According to PW91, SrYCoO4 (space group Cmmm, no. 65) (ordered, space group Amm2, 67% unlike pairs) (remark: doubtful: it includes the strain energy of another functional's geometry) has a ΔE relative to the I4mm configuration of 17.06 meV per atom.

According to SCAN, YSc2In2N5 (space group Amm2, no. 38) (remark: doubtful: it includes the strain energy of another functional's geometry) has a ΔE relative to the I4mm configuration of -0.636 meV per atom.